hexagonal Ti4GaAlN2 (space group P-6m2), neutral O interstitial defect, supercell of 32 atoms
functional: DFT-r2SCAN
maximum host-atom displacement: 0.334 Å

cubic MnCo2Al (space group Fm-3m), Ru substitutional on Co, 1 in every 16 substituted
functional: N12
average DOS within approximately ±0.4 eV of the Fermi level: 0.682 states/eV per atom
near-E_F spin polarization: 68.70 %
total spin magnetic moment of the cell: 31.11 μ_B
largest atomic spin magnetic moment: 2.542 μ_B

tetragonal RuIr2Co (space group I4/mmm)
functional: DFT-PBEsol
remark: doubtful: the cells may be in different spin or electronic states, so their differences needn't come from the stated change
near-E_F spin polarization: 0.62 %
largest atomic spin magnetic moment: 0.348 μ_B

hexagonal TiMoSi (space group P-62m)
functional: PET-OMat-S (machine-learned potential)
compression modulus: 184 GPa

orthorhombic Sr2MgAu4Ge3 (space group C222)
functional: DFT-PBEsol
average DOS within approximately ±0.4 eV of the Fermi level: 0.406 states/eV per atom

Ga3NP2 (space group Imm2), neutral Ga vacancy (next to 2 N and 2 P), 30-atom cell
functional: DFT-HSE06
calculated largest spacing between adjacent energy levels near the Fermi level: 0.890 eV
calculated HOMO-LUMO gap: 0.000 eV

tetragonal CdSiAs2 (space group P-4m2), B substitutional on Si, 1 in every 8 substituted
functional: DFT-r2SCAN
substitution energy: 1.2 eV

ZrTiI4, Nb substitutional on Zr in a sheet, 1 in every 6 substituted
functional: DFT-PBEsol
length of lattice vector a: 3.682 Å
unit-cell parameter b: 6.630 Å
vertical distance between the top and bottom atoms: 4.210 Å
average distance from the impurity site to the 8 nearest atoms: 2.884 Å
ΔA_atom/A_atom: -0.472 %

MgPd2Cu (space group Fm-3m)
functional: DFT-PBEsol
remark: without LO-TO splitting
highest Γ-point phonon frequency: 295 cm⁻¹

(100)-oriented tetragonal VW8 surface (space group I4/mmm), 4.7 Å thin film
functional: DFT-HSE06
average DOS within approximately ±0.2 eV of the Fermi level: 0.599 states/eV per atom

(110)-oriented orthorhombic Ta3MoSi2 surface (space group Fmm2), 4.3 Å thin film
functional: DFT (LDA)
work function φ: 4.1 eV

TiSn3S7Te (space group P3m1), Se substituting for S (site 2 of 7), 1 in 21
functional: r2SCAN+D3(BJ)
substitution energy: 0.3 eV

tetragonal K2AuBr4 (space group P4/mmm), Ca substitutional on K, 1 in every 8 substituted
functional: optPBE-vdW
average DOS within approximately ±0.4 eV of the Fermi level: 0.277 states/eV per atom

rhombohedral Y2CS (space group R-3m), neutral interstitial S, 28 atoms per supercell, pure elements as reference
functional: DFT-PBEsol
defect formation enthalpy ΔH_f: 1.4 eV

tetragonal La12Y3In (space group P4/mmm), neutral interstitial In, supercell of 32 atoms
functional: DFT-HSE06
average DOS within approximately ±0.4 eV of the Fermi level: 1.009 states/eV per atom

Nb2CrFe3 (space group P63/mmc)
functional: DFT-r2SCAN
remark: doubtful
length of lattice vector a: 4.888 Å
lattice parameter c: 7.983 Å

tetragonal Mg3BN3 (space group P4/mmm), Sr substitutional on Mg (4-fold site), 1 in every 12 substituted
functional: LAK
remark: doubtful: it includes the strain energy of another functional's geometry
substitution energy: 2.3 eV

(010)-oriented orthorhombic Ca3Rh surface (space group Pnma), 9.3 Å thin film
functional: DFT-r2SCAN
work function φ: 2.7 eV

monoclinic In2Ga2AlN5 (space group Cm), C substitutional on N (next to 2 Ga and 2 In), 1 in every 25 substituted
functional: r2SCAN+D3(BJ)
substitution energy: 3.4 eV

trigonal Zn5HgTe6 (space group P31m)
functional: DFT-HSE06
remark: doubtful: it includes the strain energy of another functional's geometry
ΔE_f: -0.5 eV atom⁻¹

monoclinic Ca2MgNi2 (space group C2/m), Cu substitutional on Mg, 1 in every 7 substituted
functional: DFT-r2SCAN
average DOS within approximately ±0.4 eV of the Fermi level: 0.497 states/eV per atom

(001)-oriented tetragonal Ti6CN2 surface (space group P42/mnm), 9.1 Å thin film
functional: mBEEF
average DOS within approximately ±0.2 eV of the Fermi level: 0.820 states/eV per atom

Mg2Ir2Si (space group C2/m), Ag substituting for Ir, 1 in 12
functional: DFT-PBEsol
substitution energy: 1.6 eV

CaLa2Zn (space group P4mm)
functional: rev-vdW-DF2
remark: doubtful: it includes the strain energy of another functional's geometry
ΔE_f: -0.1 eV atom⁻¹

trigonal Cs2SrMnBr6 (space group P-3m1)
functional: SOGGA
remark: doubtful: it includes the strain energy of another functional's geometry
ΔE_f: -1.7 eV atom⁻¹

(010)-oriented orthorhombic AuSn surface (space group Pnma), 10.7 Å thin film
functional: DFT-PBEsol
average DOS within approximately ±0.2 eV of the Fermi level: 0.452 states/eV per atom

(010)-oriented monoclinic IrNi5 surface (space group Cm), 5.1 Å thin film
functional: DFT-r2SCAN
average DOS within approximately ±0.2 eV of the Fermi level: 0.949 states/eV per atom
near-E_F spin polarization: -70.01 %
largest atomic spin magnetic moment: 1.054 μ_B

BaPb2C2O6F2 (space group R-3m), sheet, 3 layers
functional: SCAN
EA: 1.1 eV

MgZn2O3, thin film exposing the (10-10) face, roughly 10 Å in thickness, a {211} face of the cubic parent, outermost zinc substituted with tin
functional: DFT-PBEsol
VBM depth below vacuum: 5.3 eV

tetragonal V4N3 (space group I4/mmm), Ti substitutional on vanadium (5-fold site), 1 in every 20 substituted
functional: r2SCAN+rVV10
substitution energy: -1.2 eV

Zr2S (space group P-3m1)
functional: DFT-PBEsol
average DOS within approximately ±0.2 eV of the Fermi level: 0.465 states/eV per atom
avg. Fermi velocity v_F: 3.251 10⁵ m/s

(100)-oriented monoclinic Pt5Ge2 surface (space group C2/c), 10.7 Å thin film
functional: DFT-PBEsol
average DOS within approximately ±0.2 eV of the Fermi level: 0.479 states/eV per atom